Calculated properties

(1 0 0) cubic YBiF6 surface (space group Fm-3m), F termination above YBiF4, from the bulk band edges / hybrid DFT (HSE06) / E_vac − E_CBM: 2.58 eV
rock-salt BaO (space group Fm-3m), N on O's site / r2SCAN with HSE06 band edges / zero-phonon line for hole capture in charge state -1: 2.20 eV / Franck-Condon shift dFC for capture of a hole by a center of charge -1: 0.75 eV / mean phonon energy of the q → q + 1 hole-capture transition with q = -1: 33 meV / lower bound on the Huang–Rhys factor S for hole capture in charge state -1: 22.8 / classical barrier for nonradiative hole capture in charge state -1: 0.70 eV / free-to-bound emission peak (radiative hole capture, initial q = -1): 1.45 eV
(1 0 0) orthorhombic TbWC2 surface (space group Pnma), C termination above C and TbW / DFT (r2SCAN) / isotropic surface stress f (tensile positive): -4.1 N/m
ZrCu4Ag (space group F-43m), neutral Ag vacancy, Ag-rich / DFT (r2SCAN) (remark: ends as Cu on Ag's site beside a vacancy of Cu) / E_f (unrelaxed): 2.04 eV / ΔM_net: 0.0 μB